Task: estimate the HSE06 trap levels in multiphonon rate equations with Poisson's equation result for threefold-coordinated N in 6 nm HfO2 on 1.28 nm SiO2.
Answer: log10 of the threshold drift in mV 0.718